formula	space group	case	method	remark	highest zone-center phonon frequency [cm-1]
Pt<sub>3</sub>Ge	Pm-3m	fixed Ni<sub>3</sub>Ge cell	DFT-HSE06	without LO-TO splitting	361
PtAu<sub>2</sub>Zn<sub>3</sub>	P4/mmm	-	HISS	without LO-TO splitting	193
SrAu2ZnSn	I-4m2	-	PET-MAD-S 1.6 (machine-learned potential)	without LO-TO splitting	154
Hg<sub>2</sub>Cd<sub>4</sub>SeTe<sub>5</sub>	P3m1	fixed Hg<sub>2</sub>Zn<sub>4</sub>SeTe<sub>5</sub> cell	SOGGA	without LO-TO splitting	224
In<sub>2</sub>Al<sub>5</sub>As<sub>4</sub>Bi<sub>3</sub>	R3m	-	DFT-PBEsol	without LO-TO splitting	353
In2Ga2BN5	I-4m2	-	DFT-r2SCAN	without LO-TO splitting	875
MgYZn<sub>2</sub>Pb	I-4m2	-	PET-OMat-S (machine-learned potential)	without LO-TO splitting	252
Sr<sub>2</sub>CuInO<sub>3</sub>Se	P4/nmm	fixed Sr<sub>2</sub>CuInO<sub>3</sub>S cell	DFT-HSE06	without LO-TO splitting	657
Zr<sub>3</sub>S<sub>4</sub>Te<sub>2</sub>	P3m1	-	r2SCAN+rVV10	without LO-TO splitting	327
SrCuSeF	P4/nmm	uniaxially strained by +2% along [110]	AM05	without LO-TO splitting	301
Hg<sub>2</sub>Zn<sub>3</sub>S<sub>2</sub>Se<sub>3</sub>	R3m	fixed Cd<sub>2</sub>Zn<sub>3</sub>S<sub>2</sub>Se<sub>3</sub> cell	DFT-PBEsol	without LO-TO splitting	323
Ag<sub>2</sub>AsGaO<sub>4</sub>	P-3m1	fixed Ag<sub>2</sub>InGaO<sub>4</sub> cell	MACE-MPA-0 (machine-learned potential)	without LO-TO splitting	584
V<sub>2</sub>MoN<sub>3</sub>	R32	-	HSE12s	without LO-TO splitting	686
Sr2CuO4	I4/mmm	-	DFT-PBEsol	without LO-TO splitting	561
BaCa<sub>3</sub>Se<sub>4</sub>	P4/mmm	-	SG4	without LO-TO splitting	227
Sc<sub>3</sub>As<sub>2</sub>S	Immm	-	DFT (LDA)	without LO-TO splitting	304